Computed values

Y2TiAl9 (space group P-3m1) / PBEsol / atomic volume: 18 Å^3/atom
Ti2Ta2Ru (space group I4/mmm), in the unit cell of Ti2Mo2Ru / PBEsol / N(E) within ~0.2 eV of E_F: 1.019 states/eV per atom
KRb2TlCl6 (space group R-3) / GW (G₀W₀@r2SCAN) / computed lowest direct band-gap energy E_dir: 5.238 eV
TlGa4AlP6 (space group P3m1) / HISS / computed VBM–CBM gap: 1.8 eV